DFT results

When interstitial Ag in GeSi3 [P-4m2] (an ordered alloy) is calculated with DD-RSH-CAM, the distance from the Ag atom to its nearest neighbour, Si (charge +1) is 2.50 Å and the distance from the Ag atom to its nearest neighbour, Si (charge 0) is 2.49 Å.